Within a calculation of effective masses (r²SCAN on HSE06's structure, without spin-orbit coupling), Al1 N1 (space group F-43m) (remark: or more) is found to have a smallest splitting between the lowest and next conduction bands near the conduction band minimum of 5.00 eV and a splitting between the lowest and next conduction bands at the conduction band minimum of 5.00 eV.